Computed values

compound; symmetry; case; method; result
C2Cl3N; Cmc21, no. 36; at 3 GPa; r2SCAN+D3(BJ); calculated smallest direct gap 4.522 eV
CuFeO4Sr2; C2/m, no. 12; at 3 GPa; PBE0; "calculated smallest direct gap 3.374 eV; largest spin moment on one atom 2.634 μB"